Compound & System & Functional & Remark & Result \\
\hline
reaction cod* → cyclo[CH$_{2}$CH$_{2}$CHCHCH$_{2}$CHCHCH]* + H* on Rh(100) & cod: 1,5-cyclooctadiene & harmonic transition-state theory on RPBE//rev-vdW-DF2 & - & log10(k$_{1}$/s⁻¹), forward step, T = 200 °C 11.1; log10(k$_{1}$/s⁻¹), forward step, T = 300 °C 11.4; log10(k$_{1}$/s⁻¹), forward step, T = 400 °C 11.6; log10(k$_{rev}$/s⁻¹) at 300 °C, per site at unit coverages 6.9; log10 γ at 300 °C, γ = reaction probability per gas-surface collision -3.8 \\
amorphous HfO$_{2}$/amorphous In$_{2}$O$_{3}$ heterostructure & Hf atom (bonded to 5 O at 2.00 to 2.13 Å and 1 F at 2.35 Å; bonded to the added F; 3.3 Å into the amorphous HfO2 from the interface) at an O vacancy with added F (charge +1; 2.3 Å into the amorphous HfO2 from the interface) in a stack & PBEsol ΔSCF on HSE06 geometries & atoms' shifts narrowly missed their lab check; one small model of the interface; the frozen core made Hf's shifts 21% too large in test molecules & Hf 4f binding energy shift relative to the average inside the defect-free amorphous HfO$_{2}$ -0.03 eV; ΔE$_{init}$(Hf 4f) relative to the mean binding energy inside defect-free a-HfO$_{2}$ -0.02 eV; core-hole screening part of the hafnium 4f XPS peak shift from the mean position inside the defect-free amorphous HfO$_{2}$ layer -0.01 eV \\
a-SiO$_{2}$ bearing 4.1 Si–CH$_{3}$ groups per nm² & one impact of a neutral 25 eV Xe atom, incident along the normal, aimed at a point 0.1 Å from the highest Si atom, on a line that passes 1.28 Å from H 1.7 Å above the top and 1.40 Å from C 0.8 Å above the top, slab at 0 K, at the moment of the greatest force on the projectile & r2SCAN molecular dynamics & one trajectory, not a mean; a learned potential made the glass & force acting on the projectile 20.2 eV/Å; distance from the impinging particle to its closest silicon neighbor 2.02 angstrom; height of the topmost host atom minus that of the projectile -1.29 angstrom \\
amorphous InGaZnO4 with 6.9 OH per nm² & band of the bend of NH bonded to C and Si (mixed with the antisymmetric deformation of CH3 bonded to C; the higher in wavenumber of 2 such; one mode per cell) at the reacting site before the step O-H* + O-SiH2(NHtBu)* → (O)2SiH2* + tBuNH2 (earlier: SiH2(NHtBu)2 binds at O-H and loses NHtBu as tBuNH2), 1.2 nm² cell & rev-vdW-DF2 & not checked against measurements; one small patch, and a learned potential made the glass & IR band intensity per simulation cell (electric field along the surface normal) 0.2 km/mol \\